Compound; Space group; Case; Functional; Remark; Energy of substitution [eV]
CrB-type scandium monosilicide; #63; substitutional lead on the scandium site, 1 in 14; DFT-PBEsol; -; 3.45
monoclinic lutetium tantalate (LuTaO4); #13; substitutional iridium on the lutetium site, 1 in 4; r2SCAN-L; doubtful: it includes the strain energy of another functional's geometry; 8.87
monoclinic CuIrS2; #11; substitutional titanium on the iridium site, 1 in 8; DFT-HSE06; doubtful: it includes the strain energy of another functional's geometry; -1.87
monoclinic InAl3B4As8; #8; substitutional sulfur on the arsenic site (site 6 of 8), 1 in 24; TM; doubtful: it includes the strain energy of another functional's geometry; 0.74
L12 NbRu3; -; substitutional lanthanum on the niobium site, 1 in 8; r2SCAN+SOC; doubtful; 2.19
orthorhombic rhodium(III) oxide (Rh2O3); #60; substitutional selenium on the oxygen site (site 1 of 2), 1 in 24; DFT-r2SCAN; -; 3.59
monoclinic copper germanium telluride (Cu2GeTe3); #8; substitutional tin on the germanium site, 1 in 5; DFT-PBEsol; -; -0.20
cubic Fe11Si5; #221; substitutional iridium on the silicon site (site 3 of 3), 1 in 10; DFT-r2SCAN; doubtful; 0.46
tetragonal Rh5AuIn4; #123; substitutional silver on the rhodium site (next to 8 In and 6 Rh), 1 in 20; PET-MAD-S 1.6 (machine-learned potential); -; 0.93
triclinic BiSb3Se4Te2; #1; substitutional tin on the antimony site (site 2 of 3), 1 in 9; r2SCAN+D3(BJ); -; -0.16
trigonal InAl3P2As2; #156; substitutional tellurium on the phosphorus site (next to 1 Al and 3 In), 1 in 18; DFT-r2SCAN; -; 1.66
cubic tantalum (Ta); #229; substitutional copper impurity, 1 in 32; DFT-HSE06; doubtful: it includes the strain energy of another functional's geometry; 0.82